We ran CAM-B3LYP on Li6Cl2I3Br [P1] (remark: doubtful: it includes the strain energy of another functional's geometry) and found that its energy relative to the composition-weighted average of Li3ClI2 and Li3ClBr2 in their Imm2 forms is 3.989 meV/atom.